compound  space group  case  method  remark  result
Ge(TeO3)2  P21/c, No. 14  F substituting for O (F_O), site 4e at 0.27 0.71 0.59  r²SCAN with HSE06 band edges  -  number of unpaired spins in charge state +1 0.00; number of unpaired spins in charge state 0 1; number of unpaired spins in charge state -1 0.00
CuPt-ordered InAs0.5P0.5  -  As self-interstitial (As_i)  r²SCAN+rVV10 with HSE06 band edges  further charges may be stable  number of unpaired spins in charge state +3 0.00; number of unpaired spins in charge state +1 0.00; number of unpaired spins in charge state 0 1
CsTaB2O6  Pmn21, No. 31  F substituting for O (F_O), site 2a at 0 0.04 0.38  r²SCAN with HSE06 band edges  further charges may be stable  number of unpaired spins in charge state +1 0.00; number of unpaired spins in charge state 0 1
Ag7TaS6  Pc, No. 7  Fe substituting for Ta (Fe_Ta)  r²SCAN with HSE06 band edges  -  number of unpaired spins in charge state +1 2; number of unpaired spins in charge state 0 3; number of unpaired spins in charge state -1 4; number of unpaired spins in charge state -2 5
calcium diselenite  Pbca, No. 61  Ca self-interstitial (Ca_i)  r²SCAN with HSE06 band edges  further charges may be stable  number of unpaired spins in charge state +2 0.00; number of unpaired spins in charge state +1 1; number of unpaired spins in charge state 0 0.00
As2O5  P212121  interstitial As  r²SCAN with HSE06 band edges  -  number of unpaired spins in charge state +3 0.00; number of unpaired spins in charge state +2 1; number of unpaired spins in charge state +1 0.00
Sr2TaN3  C2/c  V on Ta's site  r²SCAN with HSE06 band edges  further charges may be stable  number of unpaired spins in charge state +4 0.00; number of unpaired spins in charge state +1 1; number of unpaired spins in charge state 0 0.00; number of unpaired spins in charge state -1 1
Zn3In2Se6  R3  In vacancy, site 3a at 0 0 0.5  r²SCAN+rVV10 with HSE06 band edges  further charges may be stable  number of unpaired spins in charge state +2 1; number of unpaired spins in charge state +1 0.00; number of unpaired spins in charge state 0 1; number of unpaired spins in charge state -1 0.00; number of unpaired spins in charge state -2 1; number of unpaired spins in charge state -3 0.00
Cu2InGaTe2Se2  C2  In vacancy  r²SCAN+rVV10 with HSE06 band edges  -  number of unpaired spins in charge state -2 1; number of unpaired spins in charge state -3 0.00
orthorhombic MgSiN2  Pna21  Si on Mg's site  r²SCAN with HSE06 band edges  -  number of unpaired spins in charge state +2 0.00; number of unpaired spins in charge state 0 0.00; number of unpaired spins in charge state -1 1; number of unpaired spins in charge state -2 0.00
Ba2MgAs2  Cmc21, No. 36  Ba self-interstitial (Ba_i)  r²SCAN+rVV10 with HSE06 band edges  further charges may be stable  number of unpaired spins in charge state +2 0.00; number of unpaired spins in charge state +1 1
tetradymite-type Bi2Te2Se  -  Te self-interstitial (Te_i)  r²SCAN+rVV10 with HSE06 band edges  -  number of unpaired spins in charge state +4 0.00; number of unpaired spins in charge state +2 0.00; number of unpaired spins in charge state +1 1; number of unpaired spins in charge state 0 0.00
ZnTi(BO3)2  P21/c  Zn on Ti's site  r²SCAN with HSE06 band edges  further charges may be stable  number of unpaired spins in charge state -1 1; number of unpaired spins in charge state -2 0.00
Cu2Ga2TeS3  C2, No. 5  Te vacancy (V_Te)  r²SCAN with HSE06 band edges  further charges may be stable  number of unpaired spins in charge state +2 0.00; number of unpaired spins in charge state 0 0.00; number of unpaired spins in charge state -1 1; number of unpaired spins in charge state -2 0.00
CaTi2O5  Pbam  O vacancy, site 4f at 0 0.5 0.29  r²SCAN with HSE06 band edges  further charges may be stable  number of unpaired spins in charge state +2 0.00; number of unpaired spins in charge state +1 1
double perovskite Ba2ScSbO6  -  K substituting for Ba (K_Ba)  r²SCAN with HSE06 band edges  further charges may be stable  number of unpaired spins in charge state 0 1; number of unpaired spins in charge state -1 0.00
PZT 50/50  P4mm, No. 99  interstitial H atom (H_i)  r²SCAN with HSE06 band edges  -  number of unpaired spins in charge state +1 0.00; number of unpaired spins in charge state 0 1; number of unpaired spins in charge state -1 0.00
CaMg2As2  P-3m1, No. 164  O substituting for As (O_As)  r²SCAN with HSE06 band edges  -  number of unpaired spins in charge state +1 0.00; number of unpaired spins in charge state 0 1; number of unpaired spins in charge state -1 0.00
sodium bismuthide  P-3c1, No. 165  Bi vacancy (V_Bi)  r²SCAN+rVV10 with HSE06 band edges  further charges may be stable  number of unpaired spins in charge state +2 1
MgCd2ZnSe4  I-4, No. 82  Zn vacancy (V_Zn)  r²SCAN+rVV10 with HSE06 band edges  further charges may be stable  number of unpaired spins in charge state +2 0.00; number of unpaired spins in charge state 0 0.00; number of unpaired spins in charge state -1 1; number of unpaired spins in charge state -2 0.00
Sc2SeS2  Immm, No. 71  Se vacancy (V_Se)  r²SCAN with HSE06 band edges  further charges may be stable  number of unpaired spins in charge state +2 0.00; number of unpaired spins in charge state +1 1
akimotoite (magnesium metasilicate)  -  O self-interstitial (O_i)  r²SCAN with HSE06 band edges  further charges may be stable  number of unpaired spins in charge state +1 1; number of unpaired spins in charge state 0 0.00; number of unpaired spins in charge state -2 0.00
strontium thioaluminate  Fddd, No. 70  S vacancy (V_S), site 32h at 0.0 0.25 0.67  r²SCAN with HSE06 band edges  further charges may be stable  number of unpaired spins in charge state +2 0.00; number of unpaired spins in charge state 0 0.00; number of unpaired spins in charge state -1 1; number of unpaired spins in charge state -2 0.00
BaSi(PO4)2  C2/m, No. 12  N substituting for O (N_O), site 8j at 0.02 0.25 0.33  r²SCAN with HSE06 band edges  further charges may be stable  number of unpaired spins in charge state 0 1; number of unpaired spins in charge state -1 0.00
V2WO8  Cm, No. 8  Nb substituting for W (Nb_W)  r²SCAN with HSE06 band edges  -  number of unpaired spins in charge state +2 1; number of unpaired spins in charge state +1 0.00; number of unpaired spins in charge state -1 0.00
Y3ScO6  R-3, No. 148  F substituting for O (F_O), site 18f at 0.03 0.21 0.4  r²SCAN with HSE06 band edges  -  number of unpaired spins in charge state +1 0.00; number of unpaired spins in charge state 0 1; number of unpaired spins in charge state -1 0.00
Y3CuO6  P-1, No. 2  Cu self-interstitial (Cu_i)  r²SCAN with HSE06 band edges  further charges may be stable  number of unpaired spins in charge state +3 0.00; number of unpaired spins in charge state +2 1; number of unpaired spins in charge state +1 0.00
calcium tungsten oxide  I41/a, No. 88  antisite W on the Ca sublattice (W_Ca)  r²SCAN with HSE06 band edges  -  number of unpaired spins in charge state +4 0.00; number of unpaired spins in charge state +3 1; number of unpaired spins in charge state +2 2; number of unpaired spins in charge state +1 1; number of unpaired spins in charge state 0 0.00; number of unpaired spins in charge state -1 1
calcium metaphosphate  Cc, No. 9  Na substituting for Ca (Na_Ca), site 4a at 0 0.05 0  r²SCAN with HSE06 band edges  further charges may be stable  number of unpaired spins in charge state 0 1; number of unpaired spins in charge state -1 0.00
antiperovskite Sr3SnO  Pm-3m  O vacancy  r²SCAN+rVV10 with HSE06 band edges  further charges may be stable  number of unpaired spins in charge state +1 1; number of unpaired spins in charge state 0 0.00
boron thiophosphate  I222, No. 23  As substituting for S (As_S)  r²SCAN+rVV10 with HSE06 band edges  -  number of unpaired spins in charge state +1 0.00; number of unpaired spins in charge state 0 1; number of unpaired spins in charge state -1 0.00
cubic perovskite potassium magnesium trifluoride  -  Li substituting for Mg (Li_Mg)  r²SCAN with HSE06 band edges  further charges may be stable  number of unpaired spins in charge state 0 1; number of unpaired spins in charge state -1 0.00